DFT results

the gas-phase reaction Ti(OH) → Ti + OH was studied in PBE0-D3(BJ) (remark: a ground state's spin is unsure), where its interatomic distance from titanium to the oxygen atom of the leaving ligand in the reactant equals 1.833 Å, its Wiberg-Mayer bond order to the leaving group (total) equals 0.96, its relaxed force constant of the bond that breaks equals 319 N/m, its Q_Bader(L), L = leaving ligand, reactant geometry equals -0.70 e and its unrelaxed electronic dissociation energy equals 464 kJ mol⁻¹. gaseous NiO2 (name: nickel dioxide) was studied in ωB97X-D3(BJ) (remark: a ground state's spin is unsure), where its central atom–ligand distance d(Ni–O) equals 1.722 Å and its O–Ni–O angle equals 180 degrees. oxygen interstitial defect in a-Ga-Zn-O, Ga/Zn = 1/2 (incorporated as peroxide when the defect charge is 0, one O forming bonds of 1.92 and 2.08 Å to Zn, the other of 1.88 Å to Ga and 2.03 Å to Zn) was studied in DFT-HSE06 (remark: a learned potential made the glass; not checked against measurements, and a related check on crystals missed; a single hole may be bound too weakly; one site in one model), where its Ec − ε(0/1-) equals 1.21 eV and its ε(0/1-) − Ev equals 1.34 eV. polar o-ZrO2 with 3.12% of the cations replaced by Ca and 1.56% of the O sites left vacant as compensation (film orientation (111), biaxial strain 0%, one Zr31CaO63 SQS, switching path: uniform, via Pbcm, oxygen through the cation planes) was studied in HSE06 on r²SCAN+rVV10 geometries, where its computed E_gap (at the transition state) equals 4.82 eV. Interstitial F in cubic Sc2O3 (Ia-3) was studied in DFT-r2SCAN (remark: the guest may have taken a host atom's site; this charge state isn't settled), where its net atomic charge of F from Bader analysis, defect charge state +3 equals -0.83 e and its net atomic charge of F from Bader analysis, defect charge state +1 equals -0.83 e. The reaction H* + H* → H2(g) (recombinative desorption) at two bonded surface atoms (Si-H and Si-H) on H-covered Si(110) (surface cell area 1.25 nm²) was studied in rev-vdW-DF2//r²SCAN+rVV10 (remark: r2SCAN+rVV10 missed its lab check on barriers), where its reaction barrier equals 2.70 eV and its reverse activation barrier measured from the adsorbed final state equals 0.75 eV. Within HSE06+D3(BJ)//r²SCAN+rVV10, a single Mo adatom on monolayer h-BN (remark: the same calculation in r2SCAN+rVV10 missed its lab check on metal adatoms) is found to have an Ead, free-atom reference (negative for exothermic adsorption) of -0.375 eV. Within HSE06 on r²SCAN geometries, an O atom (bonded to 3 Ga at 1.80 to 2.05 Å) in In-Ga-Zn oxide (amorphous, 1:4:1 metal atomic ratio) (pristine structure from quench run 2) (remark: such values missed their lab check; a learned potential made the glass) is found to have a C_Q(¹⁷O) of 5.17 MHz. Within r²SCAN+rVV10, a surface Mo atom (bonded to 2 O and 10 Mo, and to C of the adsorbate; 1.1 Å below the adsorbate-free surface's top heavy atom) beside intact adsorbed HfCp2Me2 on Mo(110)-(2×1) with 0.5 ML of O in threefold hollow sites (0.89 nm⁻² coverage) (remark: at best metastable, as a reacted form is lower) is found to have a smallest bonded Mo–O distance of 2.05 Å, a d_max(Mo–O) of 2.09 Å, a minimum bond distance r_min(Mo–Mo) of 2.58 Å, a longest Mo–Mo bond length of 3.18 Å and a Mo–C bond length to the adsorbate of 2.57 Å. Within ωB97M-V/SMD//B3LYP-D4 with no outer waters, [Ge(OH)6]2- in aqueous media (S = 0 state in an octahedral environment) is found to have an IAO charge on Ge of 1.64 e, an average intrinsic atomic orbital (IAO) charge per OH ligand of -0.61 e and a most positive H atomic charge (IAO) of 0.369 e. Within LAK on r²SCAN geometries, a Zn atom (bonded to 4 O; to 5 O without the defect; 2.13 Å from the defect) at an O vacancy holding one H (charge -1; as H on metal; the missing O was bonded to 1 Ga and 2 Zn; nearest metals Ga at 1.7 Å, Zn at 1.9 Å, Zn at 2.1 Å, Ga at 3.2 Å and Ga at 3.6 Å) in amorphous InGaZnO4 (remark: such values missed their lab check; a learned potential made the glass; it may ionize in a larger cell; metals trap two of the electrons, and in HSE06 such forms are almost never as stable as charge +1) is found to have a zinc-67 quadrupolar coupling C_Q of 14.8 MHz. Within scalar-relativistic r²SCAN, a two-atom system of uncharged Ne and Cl in free space (collision: head-on, energy: CM frame, electronic state: lowest found) (remark: not checked against measurements) is found to have a classical turning point at 1000 eV of 0.367 Å and a classical turning point at 3000 eV of 0.2251 Å.